Crystal & Symmetry & Case & Functional & Remark & Result \\
\hline
Bi1 Hg1 P1 Sr2 & #11 & - & DFT-PBEsol & doubtful: it relaxed to a cell whose proportions differ from the given one's by over 8% & calculated energy gap between occupied and unoccupied states 0.000 eV \\
F1 O4 V1 Zr1 & #12 & Nb substituting for vanadium (Nb$_{\mathrm{V}}$), sublattice concentration 1/4 & DFT-HSE06 & - & calculated widest DOS gap near the Fermi level E$_{F}$ 4.454 eV; calculated energy gap between occupied and unoccupied states 4.454 eV \\
BiRhBr6 & - & neutral Rh vacancy in a sheet, 32-atom cell & r²SCAN+D3(BJ) & - & ionization potential 6.9 eV \\
lithium osmium oxide (Li$_{3}$OsO$_{4}$) & #12 & - & N12 & not the ground state & DOS within ~0.2 eV of E$_{F}$ 0.364 states/eV per atom; spin polarisation in the vicinity of the Fermi level 63.17 %; largest atomic spin magnetic moment 1.399 Bohr magnetons \\
Sr$_{2}$AgZn intermetallic & #123 & (110) face, thickness t = 5.4 Å & r²SCAN+SOC & - & DOS within ~0.2 eV of E$_{F}$ 0.924 states/eV per atom \\
L12 TaCo$_{3}$ & - & Sb substituting for Co (Sb$_{\mathrm{Co}}$), sublattice concentration 1/24 & vdW-DF2 & doubtful & substitution energy 1.7 eV \\
PdAgZn2 & P4/mmm & - & DFT-r2SCAN & doubtful: it includes the strain energy of another functional's geometry & heat of formation -0.3 eV atom⁻¹ \\
wolframite-type InVO$_{4}$ & - & Te substituting for vanadium (Te$_{\mathrm{V}}$), sublattice concentration 1/4 & r²SCAN+rVV10 & - & cell spin magnetic moment 1 Bohr magnetons; largest atomic spin magnetic moment 0.314 Bohr magnetons \\
monoclinic As$_{2}$Se$_{3}$ & - & Pb substituting for As (Pb$_{\mathrm{As}}$) (site 2 of 2), sublattice concentration 1/16 & rVV10 & doubtful & substitution energy 0.0 eV \\
K2Li2HfSe4 & C2/m & (010) surface, 8.0 Å film & N12-SX & doubtful: it includes the strain energy of another functional's geometry & surface energy 0.4 J m-2 \\
magnesium nickel boride (Mg$_{2}$Ni$_{3}$B) & #166 & neutral vacancy on the Ni sublattice (V$_{\mathrm{Ni}}$), 24-atom cell, μ$_{i}$ = μ$_{i}$(pure element) & r²SCAN+rVV10 & - & ΔE$_{f}$ 1.8 eV \\
UCu$_{5}$ intermetallic & #216 & neutral vacancy on the U sublattice (V$_{\mathrm{U}}$), 24-atom supercell, U-rich conditions & PET-OMat-S (machine-learned potential) & - & ΔE$_{f}$ 1.4 eV \\